Calculated properties

According to DFT (r2SCAN), BiInV₂O₈ in P3̄m1 has a formation energy from the elements of -2.11 eV atom⁻¹. According to DFT (r2SCAN), Cs₄EuMg₃F₁₂ in R3̄m has a formation energy from the elements of -3.54 eV atom⁻¹.